Calculated properties

amorphous Al2O3 with 7.2 F atoms/nm², surface Al atom (bonded to F and 4 O, and to Cl of the adsorbate; 1.7 Å below the adsorbate-free surface's top heavy atom) beside intact adsorbed AlCl3, θ = 0.90 nm⁻²; r²SCAN+rVV10 (remark: one small patch, and a learned potential made the glass; the surface is metastable, as it has a lower form; a bond of the surface opens); bond length d(Al-F): 1.81 Å; minimum Al–O bond length: 1.83 Å; largest bond length d(Al–O): 2.18 Å; Al–Cl(ads) bond length: 2.36 Å
partially F-terminated AlN(0001) (three F to every four top Al atoms), surface Al atom (bonded to F and 3 N; 1.7 Å below the adsorbate-free surface's top heavy atom; one of 2 alike) beside intact adsorbed HfCl4, θ = 1.00 nm⁻²; r²SCAN+rVV10 (remark: the slab has an unscreened polarization field; a bond of the surface opens); bond length d(Al-F): 1.65 Å; minimum Al–N bond length: 1.91 Å; largest bond length d(Al–N): 1.92 Å